Computed values

Task: estimate the r2SCAN result for monoclinic La4Zn2N [C2/m, no. 12].
Answer: compression modulus 47 GPa

Task: estimate the r2SCAN result for Fe_i in tetragonal Cs2K2TeO5 [P4_2/mnm, no. 136] (remark: with the framework broken).
Answer: Fe binding energy (one added atom) -1.08 eV

Task: estimate the r2SCAN+rVV10 result for CoAl2O4 spinel.
Answer: formation energy -2.77 eV per atom
As measured, CoAl2O4 (Fd-3m) has a formation enthalpy of -1946.8 kJ/mol (cubic, 298 K).

Q: What does r2SCAN+rVV10 give for orthorhombic Sc4O4S3 [Amm2, no. 38]?
A: The energy of the next band above the CBM at the same k-point, relative to the CBM is 0.82 eV, the minimum splitting between the top two valence bands near the VBM is 0.81 eV, the minimum eigenvalue of the hole effective-mass tensor is 0.35 m_0, the hole effective mass in the heaviest direction is 2.30 m_0, the energy separation between the VBM and the opposite-spin valence band edge is 0.00 eV and the splitting between the top two valence bands at the VBM is 0.92 eV.

Q: What does DD-r2SCANH with spin-orbit coupling give for tetragonal Zn5TeS4 [I-4m2, no. 119]?
A: The offset of the lowest direct gap above the band gap computed with DD-r²SCANH is 0.00 eV.

Task: estimate the RPBE result for Cu2Mo3Se4 [P-1].
Answer: O adsorption energy (RPBE) 1.07 eV, ΔE_CO* (RPBE) -1.02 eV and RPBE-calculated ΔE_ads(O) − ΔE_ads(CO) 2.09 eV

Q: What does HISS give for stannite CuZn2GaSe4?
A: The HISS-predicted energy gap is 2.32 eV and the calculated difference between the lowest direct and fundamental band gaps (E_dir − Eg) in HISS is 0.00 eV.

Q: What does rev-vdW-DF2 give for CdI2-type HfS2?
A: The energy barrier for interlayer sliding is 2.61 meV/Å^2 and the interlayer slip barrier (harder-to-shear interface if there are two) is 2.61 meV/Å^2.